DFT results

[r²SCAN+SOC] orthorhombic GaLa₂Te(001) surface (Cmcm), 8.7 Å film: vacuum work function = 2.8 eV
[HSEsol] orthorhombic AgBi₂CuIn₂(110) surface (F222), 7.2 Å film: vacuum work function = 4.3 eV
[r²SCAN+rVV10] tetragonal GeNi(001) surface (P4/nmm), 19.2 Å film: vacuum work function = 4.8 eV
[HSE06 hybrid DFT] trigonal N₂TiZr(101̄0) surface (P3̄m1), 6.3 Å film: vacuum work function = 3.9 eV
[DFT (PBEsol)] tetragonal NbSn₂(001) surface (I4/mmm), 13.9 Å film: vacuum work function = 4.0 eV
[HSE06 hybrid DFT] hexagonal CNbSnV(112̄0) surface (P6̄m2), 7.9 Å film: vacuum work function = 3.9 eV
[DFT-LDA] rhombohedral Co₂Ni₂Pt(101̄1) surface (R3̄m), 8.9 Å film: vacuum work function = 5.0 eV
[MS-PBEl] SrAu2Ga (P63/mmc), (11-20) surface, 11.3 Å film: vacuum work function = 3.5 eV